Computed values

[r²SCAN+rVV10] film of hexagonal V₂GaC(0001) on monoclinic Ni₃Sn₄(100): separation work = 3.39 J/m², shortest interatomic distance across the interface = 2.34 Å, contact potential = 0.328 eV
[r²SCAN+rVV10] film of cubic platinum(100) on cubic sodium(100): separation work = 2.33 J/m², shortest interatomic distance across the interface = 2.75 Å, contact potential = 3.17 eV
[r²SCAN+rVV10] vanadium(110) on a rhombohedral trifluoride-structured aluminum fluoride (011̄2) substrate (remark: this method failed a lab check: a work of adhesion's change between two substrates): ideal work of separation (W_sep) = 1.10 J/m², min(W_sep, 2γ_metal) = 1.10 J/m², equilibrium contact angle = 128 degrees
[r²SCAN+rVV10] film of tetragonal indium(101) on cubic holmium arsenide (100), coincidence cell 2: separation work = 0.876 J/m², shortest interatomic distance across the interface = 2.82 Å, contact potential = -0.0960 eV
[r²SCAN+rVV10] Pm-3m TmTl(100) on C2/m Al2O3(100) (remark: this method failed a lab check: work of separation): separation work = 1.18 J/m²
[r²SCAN+rVV10] Co(0001) on PbWO4(101) (scheelite structure) (remark: this method failed a lab check: a work of adhesion's change between two substrates): ideal work of separation (W_sep) = 0.680 J/m², min(W_sep, 2γ_metal) = 0.679 J/m², equilibrium contact angle = 137 degrees
[r²SCAN+rVV10] film of hexagonal molybdenum disulfide (0001) on cubic potassium hexafluorosilicate (111): separation work = 0.231 J/m², shortest interatomic distance across the interface = 3.23 Å, potential step due to the interface dipole = 0.253 eV
[r²SCAN+rVV10] film of hexagonal beryllium oxide (112̄0) on cubic ScPtSb(110): separation work = 0.535 J/m², shortest interatomic distance across the interface = 2.41 Å, potential step due to the interface dipole = -0.595 eV
[r²SCAN+rVV10] film of cubic NdMg₂(100) on cubic silicon(100) (remark: this method failed a lab check: work of separation): separation work = 2.79 J/m²
[r²SCAN+rVV10] film of tetragonal zirconium silicate (110) on cubic tin telluride (100): separation work = 0.332 J/m², shortest interatomic distance across the interface = 2.79 Å, potential step due to the interface dipole = 0.0224 eV
[r²SCAN+rVV10] film of hexagonal cobalt(0001) on trigonal CaO₂H₂(0001) (remark: this method failed a lab check: work of separation): separation work = 0.415 J/m²
[r²SCAN+rVV10] P63/mmc K3P(0001) on Fd-3m MgAl2O4(111), fit 2: separation work = 2.08 J/m², shortest interatomic distance across the interface = 2.32 Å, potential step due to the interface dipole = -1.55 eV
[r²SCAN+rVV10] film of cubic Nb₃Al₂C(110) on hexagonal ruthenium(0001): separation work = 4.41 J/m², shortest interatomic distance across the interface = 2.35 Å, contact potential = -1.15 eV
[r²SCAN+rVV10] bismuth(0001) on a Ti-terminated 211 MAX-structured Ti₂SC(0001) substrate: ideal work of separation (W_sep) = 2.53 J/m², min(W_sep, 2γ_metal) = 0.622 J/m², equilibrium contact angle = 0 degrees, equilibrium interface separation d_eq = 2.34 Å
[r²SCAN+rVV10] film of tetragonal tungsten monoboride (001) on cubic copper(111): separation work = 3.94 J/m², shortest interatomic distance across the interface = 2.12 Å, contact potential = -0.282 eV
[r²SCAN+rVV10] film of orthorhombic sodium pentasulfide (110) on hexagonal tungsten diselenide (0001): separation work = 0.197 J/m², shortest interatomic distance across the interface = 3.03 Å, potential step due to the interface dipole = -0.192 eV
[r²SCAN+rVV10] film of cubic sodium fluoride (100) on hexagonal zinc oxide (101̄0): separation work = 0.604 J/m², shortest interatomic distance across the interface = 2.12 Å, potential step due to the interface dipole = -1.82 eV
[r²SCAN+rVV10] nickel monoaluminide (110) on a Ta-terminated tantalum nitride (101̄2) (tungsten carbide type) substrate: ideal work of separation (W_sep) = 3.32 J/m², min(W_sep, 2γ_metal) = 3.32 J/m², equilibrium contact angle = 48.4 degrees, equilibrium interface separation d_eq = 1.92 Å
[r²SCAN+rVV10] film of rhombohedral Ti₅Al₂C₃(0001) on cubic gold(100), coincidence cell 2: separation work = 4.34 J/m², shortest interatomic distance across the interface = 2.66 Å, contact potential = -0.330 eV
[r²SCAN+rVV10] P-6m2 WN(10-10) on Ia-3 Mg3P2(110) (remark: this method failed a lab check: work of separation): separation work = 1.19 J/m²
[r²SCAN+rVV10] film of cubic VTc(110) on cubic vanadium(110): separation work = 6.87 J/m², shortest interatomic distance across the interface = 2.56 Å, contact potential = -0.0831 eV
[r²SCAN+rVV10] I-42d ZnSnP2(110) on Pm-3m CsHgF3(110): separation work = 1.26 J/m², shortest interatomic distance across the interface = 1.63 Å, potential step due to the interface dipole = -0.214 eV
[r²SCAN+rVV10] film of cubic calcium oxide (100) on orthorhombic magnesium silicon nitride (100): separation work = 1.53 J/m², shortest interatomic distance across the interface = 1.72 Å, potential step due to the interface dipole = -2.65 eV
[r²SCAN+rVV10] film of orthorhombic tin monosulfide (100) on tetragonal zinc phosphide (101): separation work = 0.524 J/m², shortest interatomic distance across the interface = 2.56 Å, potential step due to the interface dipole = -0.704 eV
[r²SCAN+rVV10] film of orthorhombic Bi₂MoO₆(110) on rhombohedral lithium cobalt oxide (101̄4): separation work = 0.953 J/m², shortest interatomic distance across the interface = 1.85 Å, potential step due to the interface dipole = -0.124 eV
[r²SCAN+rVV10] bilayer TaNi2Te3 (remark: this method failed a lab check: work of separation): interfacial work of separation = 0.351 J/m²
[r²SCAN+rVV10] film of rhombohedral antimony(0001) on cubic molybdenum(111): separation work = 2.93 J/m², shortest interatomic distance across the interface = 2.76 Å, contact potential = 0.540 eV
[r²SCAN+rVV10] film of orthorhombic BiGaO₃(001) on hexagonal zinc oxide (112̄0): separation work = 1.48 J/m², shortest interatomic distance across the interface = 1.91 Å, potential step due to the interface dipole = 0.351 eV
[r²SCAN+rVV10] film of orthorhombic dinickel silicide (001) on trigonal platinum diselenide (0001): separation work = 1.23 J/m², shortest interatomic distance across the interface = 2.23 Å, contact potential = -0.238 eV
[r²SCAN+rVV10] film of hexagonal Nb₂AlC(0001) on tetragonal copper zinc germanium selenide (101) (remark: this method failed a lab check: work of separation): separation work = 3.45 J/m²
[r²SCAN+rVV10] film of rhombohedral KErS₂(0001) on orthorhombic yttrium fluoride (101): separation work = 0.304 J/m², shortest interatomic distance across the interface = 2.64 Å, potential step due to the interface dipole = -0.964 eV
[r²SCAN+rVV10] Fd-3m C(100) on R-3m CdCN2(01-12): separation work = 2.26 J/m², shortest interatomic distance across the interface = 1.28 Å, potential step due to the interface dipole = 0.270 eV